With r2SCAN+rVV10, we obtain for a free-standing (011) slab of polar orthorhombic (Pca21) ZrO2 with 4 cation layers (P along [001], double-sided H2O adsorption (3 per face) with 1 H⁺ removed at P+ and re-adsorbed at P−, all per 38 Å² cell) (remark: not checked against measurements) a spacing between cation layers 1 and 2 (counted from the polarization's positive face) of 1.604 Å, a spacing between cation layers 2 and 3 (counted from the polarization's positive face) of 1.890 Å and a spacing between cation layers 3 and 4 (counted from the polarization's positive face) of 1.695 Å.